Calculated properties

## WPtMo2S8 (P-6m2)
rVV10 results
second-order elastic constant C33: 52.39 GPa
second-order elastic constant C44: 11.34 GPa
isotropic Poisson ratio (VRH): 0.272

## AgAuS2 (No. 12)
vdW-DF3-opt1 results
atomic volume: 20 Å³ per atom

## SrAl2O4 (No. 11)
DFT (PBEsol) results
low-frequency dielectric constant: 10

## InGa2AlP4 (R3m)
PET-MAD-S 1.6 (machine-learned potential) results
atomic volume: 22 Å³ per atom

## CaLaPdZn (F-43m), on the lattice of CaLaPdAu
HSE06 hybrid DFT results
density of electronic states g(E) within roughly 0.2 eV on either side of the Fermi level: 0.702 states/eV per atom
average band velocity magnitude at E_F: 5.014 10⁵ m/s

## Na2Hg2TeSe (C2/m)
DFT-LDA results
calculated electronic band gap: 1.0 eV

## LiFeF6 (R-3), +1.8% shear strain between [0001] and [11-20]
HSE06 hybrid DFT results
total magnetic moment per atom: 0.4 μB/atom

## L21-TiNi2Al
DFT (PBEsol) results
atomic volume: 12 Å³ per atom

## ordered Ge0.25Si0.75 (No. 122), -1.5% uniaxial deformation along [100]
MACE-MPA-0 (machine-learned potential) results
energy difference ΔE with respect to the unstrained lattice: 1.185 meV/atom
uniaxial stress (tension positive): -1.180 GPa

## FeGa (Pm-3m)
SevenNet-0 (machine-learned potential) results
ΔH_f: -0.1 eV/atom

## NaScBi2O6 (No. 146), (0001) biaxial strain, ε = +3%
r²SCAN+D3(BJ) results
lowest zone-centre optic mode frequency (negative when imaginary): 106.1 1/cm

## CdI2-type HfSe2, pressurized to 6 GPa
PET-OMat-S+D3(BJ) (machine-learned potential) results
remark: without LO-TO splitting
maximum zone-center phonon frequency (no LO-TO splitting): 236 1/cm